{"compound": "ZrAgZn2", "space_group": "Fm-3m", "method": "HSE06", "remark": "doubtful: it includes the strain energy of another functional's geometry", "heat of formation [eV atom⁻¹]": -0.16}
{"compound": "orthorhombic Pb4CdS5", "space_group": "Immm", "system": "(010)-oriented surface, 11.7-Å-thick slab", "method": "HSE06", "E_vac − E_CBM [eV]": 2.91}
{"compound": "orthorhombic Zr5CN4", "space_group": "Immm", "system": "(010)-oriented surface, 6.9-Å-thick slab", "method": "r2SCAN", "remark": "doubtful", "DOS near EF (about ±0.2 eV) [states/eV per atom]": 0.236}
{"compound": "trigonal Cr2InCl6", "space_group": "P-31m", "system": "(11-20)-oriented surface, 9.3-Å-thick slab", "method": "PBEsol", "ionisation energy [eV]": 5.27}